Calculated properties

Task: estimate the PET-MAD-S 1.6 (machine-learned potential) result for PbCd₄S₅ in I4/mmm, #139.
Answer: average volume per atom 21.5 A^3/atom

Task: estimate the r²SCAN result for W2ZrTiN4 in P3m1.
Answer: average volume per atom 10.4 A^3/atom

Q: What does r2SCAN+D4 give for AlGaZn₃Se₆ in R3m, #160?
A: The average volume per atom is 22.5 A^3/atom.

Q: What does WC give for RuTi₂Hf₂ in R3̄m, #166?
A: The average volume per atom is 17.6 A^3/atom.